First-principles data

Q: What does optB88-vdW//rev-vdW-DF2 give for atomic Si adsorbed on Si-terminated Mo5Si3(110) (remark: the same calculation in rev-vdW-DF2 missed its lab check)?
A: The formation energy with SiH4(g) and H2(g) as reference states is 0.14 eV.

Task: estimate the r2SCAN on r2SCAN+rVV10 geometries result for a free-standing (011) film of 8 cation layers cut from polar orthorhombic (Pca21) HfO2 (polar axis c, with 1 × (Cl⁻ added on the positive face and H⁺ added on the negative face) per 37 Å² cell) (remark: not checked against measurements; rough, as the bare film leaves this phase).
Answer: HCl uptake energy of the bare film, normalised to the number of charge pairs placed on its faces (negative if favourable) -1.570 eV

Q: What does rev-vdW-DF2 give for the reaction Mo(NH)F4* → MoNF4* + H* on Mo/N-terminated β-Mo2N(001) (remark: this method missed its lab check)?
A: The forward activation barrier from the adsorbed reactant is 1.35 eV.

Q: What does scalar-relativistic ωB97M-V give for an isolated pair of neutral Ta and Ir atoms (lowest electronic state found, relative to the separate atoms) (remark: not checked against measurements; lacks spin-orbit coupling, which matters here)?
A: The potential energy of interaction with the atoms 1.8 Å apart is -1.336 eV and the potential energy of interaction with the atoms 2 Å apart is -4.021 eV.